{"formula": "OH-covered monoclinic HfO2(-111) (2.3 terminal OH nm⁻², 2.3 bridging OH nm⁻²)", "case": "band of the Hf-Cl stretch of Cl bonded to Hf (mixed with the skeletal bend at Hf bonded to three Cl and three O; skeletal bend at Hf bonded to Cl and six O; one mode per cell) at the reacting site before the step O-H* + O-HfCl3* → (O)2HfCl2* + HCl (earlier: HfCl4 binds at O-H and loses Cl as HCl), supercell cross-section 1.3 nm²", "xc": "r²SCAN+rVV10", "remark": "not checked against measurements; less sure, as it couples to atoms that were held", "infrared intensity (per cell, field normal to the surface) [km/mol]": 19}
{"formula": "BaF2 (barium fluoride)", "sg": "Fm-3m", "case": "cleavage along the (110) plane, fluorite-type structure, with a stepped cut in a cell of 4.38 × 12.39 Å", "xc": "r²SCAN+rVV10 on r²SCAN geometries", "remark": "not checked against measurements", "relaxed work of separation (both faces together, for the lowest structure found in r2SCAN) [J/m²]": 1.111}
{"formula": "a-SiO2 (4.1 OH/nm²)", "case": "bis(ethylcyclopentadienyl)ruthenium adsorbed on a full inhibitor layer of dichlorodimethylsilane (bound by SiMe2Cl2 + H* → SiC2H6Cl* + HCl; 2.8 per nm²), less one molecule per cell,, simulation cell cross-section 1.45 nm²", "xc": "transition-state theory on r²SCAN+rVV10", "remark": "not checked against measurements; one patch of a glass that a learned potential made; the slab has a lower form; with estimated vibrations", "Arrhenius activation energy of molecular desorption (250 °C) [eV]": 0.73, "log10 of the prefactor of molecular desorption in s⁻¹ (250 °C)": 18.2, "log10 of the rate constant of molecular desorption in s⁻¹ (150 °C)": 9.5, "log10 of the rate constant of molecular desorption in s⁻¹ (250 °C)": 11.2, "log10 of the rate constant of molecular desorption in s⁻¹ (350 °C)": 12.3}
{"formula": "C at the (221)[1-10] Σ9 STGB of fcc Rh", "case": "interstitial impurity, 1.15 impurity atoms per nm²", "xc": "r²SCAN + Landauer transport", "remark": "this method missed its lab check on pure metals' clean boundaries; may not be converged", "specific resistance added to the clean boundary's [fΩ m²]": 0.028, "specific resistance [fΩ m²]": 0.432, "mean electron reflection probability [%]": 49.4, "Landauer conductance per area [×10¹⁵ S/m²]": 1.143}